DFT results

Compound  experiment  Functional  Energy of formation [eV/atom]
B2 TiAl  TiAl (P4/mmm): formation enthalpy = -75 kJ/mol, or -0.39 eV/atom  LDA  -0.28